First-principles data

| Formula | Symmetry | Method | Remark | Formation energy [eV per atom] |
|---|---|---|---|---|
| monoclinic Al4GaInN2P4 | Cm, #8 | hybrid DFT (HSE06) | - | -0.63 |
| monoclinic VHfSi4C6 | Cm, #8 | DFT (PBEsol) | - | 0.00 |
| Hf3TiIr6 | Amm2 | SG4 | - | -0.63 |
| monoclinic NiPtBa4 | C2/m, #12 | BEEF-vdW | - | -0.37 |
| orthorhombic AcKCl4 | Imma, #74 | MACE-MPA-0 (machine-learned potential) | - | -2.43 |
| hexagonal SnZr2 | P6_3/mmc, #194 | DFT-LDA | doubtful: it includes the strain energy of another functional's geometry | -0.55 |
| orthorhombic In2SnGeP4 | Fmm2, #42 | DFT (r2SCAN) | - | -0.09 |
| monoclinic AlGa3N2As2 | Pm, #6 | DFT (PBEsol) | - | -0.33 |